First-principles data

According to transition-state theory on optB88-vdW//r2SCAN+rVV10, pentakis(dimethylamido)tantalum adsorbed on a full inhibitor layer of (dimethylamino)trimethylsilane (bound by SiMe3(NMe2) + H* → SiC3H9* + C2H7N; 2.8 per nm²), less one molecule per cell, on amorphous SiO<sub>2</sub> film surface with an areal OH density of 4.1/nm² (slab cell with a surface area of 1.45 nm²) (remark: not checked against measurements; one patch of a glass that a learned potential made; the slab has a lower form; with estimated vibrations) has a log10 of the rate constant of molecular desorption in s⁻¹ (150 °C) of 9.1, a log10 of the rate constant of molecular desorption in s⁻¹ (250 °C) of 11.1 and a log10 of the rate constant of molecular desorption in s⁻¹ (350 °C) of 12.5.

At the transition-state theory on HSE06-D3(BJ)//r2SCAN+rVV10 level, MoCl5 adsorbed on a full inhibitor layer of benzenethiol (bound by PhSH + NH2* → C6H5S* + NH3; 3.4 per nm²) on amorphous Si3N4 with 4.3 NH2 and 4.3 NH per nm² (1.16 nm² cell) (remark: not checked against measurements; one patch of a glass that a learned potential made; the slab has a lower form; with estimated vibrations) shows a log10 of the rate constant of molecular desorption in s⁻¹ (250 °C) of 11.8 and a log10 of the rate constant of molecular desorption in s⁻¹ (400 °C) of 12.9.

At the transition-state theory on HSE06-D3(BJ)//r2SCAN+rVV10 level, (cyclopentadienyl)tris(dimethylamido)hafnium adsorbed on a full inhibitor layer of isopropanol (bound by iPrOH + OH* → C3H7O* + H2O; 5.0 per nm²), less one molecule per cell, on amorphous HfO<sub>2</sub> film surface with an areal OH density of 6.7/nm² (slab cell with a surface area of 1.19 nm²) (remark: not checked against measurements; one patch of a glass that a learned potential made; with estimated vibrations) shows a log10 of the rate constant of molecular desorption in s⁻¹ (150 °C) of 11.5 and a log10 of the rate constant of molecular desorption in s⁻¹ (250 °C) of 12.9.

According to transition-state theory on r2SCAN+rVV10, tetrakis(dimethylamido)hafnium adsorbed on a full inhibitor layer of 2,2,6,6-tetramethyl-3,5-heptanedione (enol) (bound by Hthd → C11H19O2* + ½ H2; 1.9 per nm²) on clean (0001) surface of ruthenium (slab cell with a surface area of 1.57 nm²) (remark: not checked against measurements; with estimated vibrations) has a log10 of the rate constant of molecular desorption in s⁻¹ (150 °C) of 12.3.

At the transition-state theory on optB88-vdW//r2SCAN+rVV10 level, pentakis(dimethylamido)tantalum adsorbed on a full inhibitor layer of butanethiol (bound by BuSH → C4H9S* + ½ H2; 6.1 per nm²) on clean (111) surface of copper (slab cell with a surface area of 1.48 nm²) (remark: not checked against measurements; with estimated vibrations) shows a log10 of the rate constant of molecular desorption in s⁻¹ (150 °C) of 12.2.

According to transition-state theory on r2SCAN+rVV10, bis(tert-butylimido)bis(dimethylamido)molybdenum adsorbed on a full inhibitor layer of aniline (bound by aniline → C6H6N* + ½ H2; 4.5 per nm²) on pristine TiN(100) (slab cell with a surface area of 1.78 nm²) (remark: not checked against measurements; its electronic state is in doubt; with estimated vibrations) has a log10 of the rate constant of molecular desorption in s⁻¹ (150 °C) of 12.5.

According to transition-state theory on r2SCAN+rVV10, pentakis(dimethylamido)tantalum adsorbed on a full inhibitor layer of bis(dimethylamino)dimethylsilane (bound by SiMe2(NMe2)2 → SiC4H12N* + C2H6N*; 1.3 per nm²) on clean (110) surface of tungsten (slab cell with a surface area of 1.48 nm²) (remark: not checked against measurements; with estimated vibrations) has a log10 of the rate constant of molecular desorption in s⁻¹ (150 °C) of 12.1.